reaction 5/3 AlH3(N(CH3)3)(g) + MoCl5(g) → Mo(s) + 5/3 AlCl3(g) + 5/3 N(CH3)3(g) + 5/2 H2(g); rev-vdW-DF2 (remark: this method missed its lab check, putting depositions too far uphill); electronic reaction energy -4.30 eV; reaction free energy with each gas at 1 bar (200 °C) -6.28 eV; reaction free energy with each gas at 1 bar (300 °C) -6.66 eV; reaction free energy with each gas at 1 bar (400 °C) -7.04 eV